Computed values

Hole-type charge carriers in Ag4Bi2O5 in Pnna was studied in r2SCAN+SOC, where its absolute Seebeck coefficient S(T = 300 K) at doping level N = 1e+18 cm⁻³ equals 698 μV K⁻¹, its absolute Seebeck coefficient S(T = 300 K) at doping level N = 1e+19 cm⁻³ equals 500 μV K⁻¹, its absolute Seebeck coefficient S(T = 300 K) at doping level N = 1e+20 cm⁻³ equals 303 μV K⁻¹ and its absolute Seebeck coefficient S(T = 300 K) at doping level N = 1e+21 cm⁻³ equals 116 μV K⁻¹. Holes in LiBH4 in Pnma was studied in HSE06+SOC, where its absolute Seebeck coefficient S(T = 300 K) at doping level N = 1e+18 cm⁻³ equals 659 μV K⁻¹, its absolute Seebeck coefficient S(T = 300 K) at doping level N = 1e+19 cm⁻³ equals 462 μV K⁻¹, its absolute Seebeck coefficient S(T = 300 K) at doping level N = 1e+20 cm⁻³ equals 278 μV K⁻¹ and its absolute Seebeck coefficient S(T = 300 K) at doping level N = 1e+21 cm⁻³ equals 156 μV K⁻¹. Hole-type charge carriers in Sb2Se3 in C2/m was studied in HSE06+SOC, where its absolute Seebeck coefficient S(T = 300 K) at doping level N = 1e+18 cm⁻³ equals 467 μV K⁻¹, its absolute Seebeck coefficient S(T = 300 K) at doping level N = 1e+19 cm⁻³ equals 278 μV K⁻¹, its absolute Seebeck coefficient S(T = 300 K) at doping level N = 1e+20 cm⁻³ equals 137 μV K⁻¹ and its absolute Seebeck coefficient S(T = 300 K) at doping level N = 1e+21 cm⁻³ equals 57 μV K⁻¹. Hole-type charge carriers in YMgAl in P-62m was studied in HSE06+SOC, where its absolute Seebeck coefficient S(T = 300 K) at doping level N = 1e+18 cm⁻³ equals -10 μV K⁻¹, its absolute Seebeck coefficient S(T = 300 K) at doping level N = 1e+19 cm⁻³ equals -10 μV K⁻¹, its absolute Seebeck coefficient S(T = 300 K) at doping level N = 1e+20 cm⁻³ equals -10 μV K⁻¹ and its absolute Seebeck coefficient S(T = 300 K) at doping level N = 1e+21 cm⁻³ equals 9 μV K⁻¹.